Calculations on the (0 1 0) surface plane of AsAuTe [Cm] (10.0 Å thick layer) with HSE03+SOC yield a vacuum work function of 4.77 eV.

Calculations on the (1 0 0) surface plane of CaLa2Pt2 [P4/mbm] (11.9 Å thick layer) with HSE yield a vacuum work function of 2.74 eV.

Calculations on the (1 0 0) surface plane of CMoN2Nb3 [Immm] (6.5 Å thick layer) with r²SCAN yield a vacuum work function of 3.41 eV.

Calculations on the (11-20) surface plane of AsBaGe [P-6m2] (4.6 Å thick layer) with DFT-LDA yield a vacuum work function of 3.40 eV.

With HSE, we obtain for the (10-11) surface of Au6Cu7 [R-3m] (4.2 Å film) a vacuum work function of 4.79 eV.

With BEEF-vdW, we obtain for the (10-10) surface plane of GeHfTi [P-62m] (12.1 Å thick layer) a vacuum work function of 4.00 eV.

Calculations on the (1 0 0) surface plane of Fe2Si2Th [I4/mmm] (8.0 Å thick layer) with r²SCAN (remark: doubtful: a missing or small moment may come from starting with too little spin, or none) yield a vacuum work function of 4.26 eV.

Calculations on the (1 1 0) surface plane of MoSiV2 [Ama2] (3.8 Å thick layer) with r²SCAN+D3(BJ) yield a vacuum work function of 4.09 eV.